Formula, Symmetry, Theory, Interband part of Im ε(ω) at a photon energy of 0.5 eV, Interband part of Im ε(ω) at a photon energy of 0.75 eV, Interband part of Im ε(ω) at a photon energy of 1 eV, Interband part of Im ε(ω) at a photon energy of 1.25 eV, Interband part of Im ε(ω) at a photon energy of 1.5 eV, Interband part of Im ε(ω) at a photon energy of 2 eV
ZnCuRh2Sr4, "P-6m2, no. 187", r²SCAN+rVV10, 68, 28, 18, 13, 9.9, 12